When a (111) slab of fluorite cadmium difluoride (film 12.7 angstroms in thickness) is calculated with HSE06@PBE, the EA is 4.90 eV. As measured, CdF2 (fluorite, Fm-3m) has an electron affinity of 4 eV (single crystal, photoemission yield). When an indium substitutional on cadmium in rock salt cadmium monosulfide (substituted fraction x = 1/16) is calculated with PBE+D3, the computed gap between the highest occupied and lowest unoccupied levels is 0.000 eV. We ran DFT (PBEsol) on ordered Ga0.5Al0.5As0.5Sb0.5 (No. 156) and found that its a-axis lattice constant is 4.162 Å and its unit-cell parameter c is 27.45 Å. We ran r2SCAN meta-GGA on a (110) slab of L10 NiCu (film 13.8 angstroms in thickness) and found that its specific surface energy is 2.21 J/m^2.